formula & space group & case & method & remark & energy of substitution [eV] \\
\hline
rhombohedral Cu3Co3S8 & R-3m & Fe_Cu (6-fold site), 1 out of 6 & r²SCAN & doubtful & -1.2 \\
Nb4Al3 & Cmmm & Zn substituting for Al, 1 in 12 & PET-OMAD-S (machine-learned potential) & - & 0.3 \\
rhombohedral Al7P3As4 & R3m & Ge_Al (site 2 of 7), 1 out of 21 & r²SCAN & - & 2.3 \\
orthorhombic In3RhScMg & Pmma & La_Sc, 1 out of 4 & r2SCAN+SOC & doubtful: it includes the strain energy of another functional's geometry & -0.8 \\
monoclinic Hf4ScN5 & C2/m & P_N (site 1 of 3), 1 out of 15 & GGA-PBEsol & - & 3.3 \\
trigonal Sr3Ga3Ge2TaO14 & P321 & Pb_Ga, 1 out of 6 & r²SCAN & - & 4.1 \\
monoclinic aluminium vanadate & P2/c & Mg_Al, 1 out of 4 & r2SCAN+D3(BJ)-ATM & - & 2.9 \\
monoclinic Ta2PtS6 & C2/m & Se_S (site 2 of 3), 1 out of 18 & HSE06+D3(BJ) & - & 0.5 \\
Cu3In & I4/mmm & Pd substituting for Cu (site 2 of 2), 1 in 24 & SOGGA & doubtful: it includes the strain energy of another functional's geometry & -0.8 \\
orthorhombic sodium tetrachlorogallate & P2_12_12_1 & K_Na, 1 out of 4 & TM & doubtful: it includes the strain energy of another functional's geometry & -0.5 \\
rhombohedral manganese carbodiimide & R-3m & O_N, 1 out of 16 & OFR2 & doubtful: it includes the strain energy of another functional's geometry & 0.0 \\
monoclinic ordered Mg0.375Zn0.625S0.625Se0.375 & Pm & As_Se (site 3 of 3), 1 out of 6 & r²SCAN & - & 2.4 \\